Computed values

A substitutional tantalum impurity at the zirconium site (13-fold site) in Zr₄MoIn₃ (P4/mmm) (1/16 substitution) was studied in PBEsol+DMFT, where its maximum dynamically screened moment of a d shell in the paramagnetic state equals 0.063 Bohr magnetons and its largest instantaneous d-shell moment m_inst equals 1.687 Bohr magnetons.